DFT results

Q: What does r²SCAN+rVV10 give for OsCl3 (P63/mcm)?
A: The formation energy from the elements is -0.6 eV atom⁻¹.
In experiments on OsCl3 (phase not stated), the formation enthalpy is -190.4 kJ/mol (298 K).

Task: estimate the DFT-r2SCAN result for HfScN (R3m).
Answer: formation energy from the elements -1.4 eV atom⁻¹

Task: estimate the DFT-r2SCAN result for Au2MgSc (Fm-3m).
Answer: formation energy from the elements -0.8 eV atom⁻¹

Task: estimate the DFT-r2SCAN result for IrSr2O5 (R3).
Answer: formation energy from the elements -2.0 eV atom⁻¹

Task: estimate the r²SCAN+U+rVV10 result for Ba6Ca2La6AgW6O36 (P-1).
Answer: formation energy from the elements -3.0 eV atom⁻¹

Task: estimate the DFT-r2SCAN result for MoSi2-type Hf2Cu (I4/mmm).
Answer: formation energy from the elements -0.2 eV atom⁻¹

Task: estimate the r²SCANh result for Zn14CuTlS16 (P-4m2).
Answer: formation energy from the elements -0.9 eV atom⁻¹

Q: What does HSEsol give for ZnNiF6 (R-3)?
A: The formation energy from the elements is -1.9 eV atom⁻¹.

Task: estimate the r²SCAN+U result for CrMnCuO4 (Imma).
Answer: formation energy from the elements -1.8 eV atom⁻¹

Task: estimate the DFT-r2SCAN result for hcp Rh.
Answer: formation energy from the elements 0.0 eV atom⁻¹

Task: estimate the DFT-HSE06 result for LiScO2 (P63/mmc).
Answer: formation energy from the elements -3.0 eV atom⁻¹

Task: estimate the r²SCAN+rVV10 result for K3SbO (P3m1).
Answer: formation energy from the elements -1.0 eV atom⁻¹

Q: What does r²SCAN+U give for CuLiO2 (C2/c)?
A: The formation energy from the elements is -1.2 eV atom⁻¹.

Q: What does DFT-PBEsol give for Al3In3SiS8 (P222)?
A: The formation energy from the elements is -0.8 eV atom⁻¹.

Task: estimate the r²SCAN+rVV10 result for SnScS2Br (Pnma).
Answer: formation energy from the elements -1.4 eV atom⁻¹

Q: What does r²SCAN+rVV10 give for Gd3ZnO (Pm-3m)?
A: The formation energy from the elements is -1.3 eV atom⁻¹.

Q: What does DFT-HSE06 give for InNdBa3O6 (R-3c)?
A: The formation energy from the elements is -2.6 eV atom⁻¹.

Q: What does DFT-HSE06 give for zinc-blende RuC?
A: The formation energy from the elements is 0.4 eV atom⁻¹.

Task: estimate the DFT-r2SCAN result for MgAlVO4 (P4122).
Answer: formation energy from the elements -3.0 eV atom⁻¹

Q: What does DFT-HSE06 give for Y4C7 (P21/c)?
A: The formation energy from the elements is -0.4 eV atom⁻¹.

Task: estimate the DFT-r2SCAN result for HfTa2C3 (Pmmn).
Answer: formation energy from the elements -0.9 eV atom⁻¹

Q: What does DFT-r2SCAN give for BeAl2C2 (P63/mmc)?
A: The formation energy from the elements is -0.1 eV atom⁻¹.

Q: What does r²SCAN+rVV10 give for CsK2VSe4 (Pnma)?
A: The formation energy from the elements is -1.3 eV atom⁻¹.

Q: What does DFT-r2SCAN give for SnBa2S4 (P21/c)?
A: The formation energy from the elements is -1.7 eV atom⁻¹.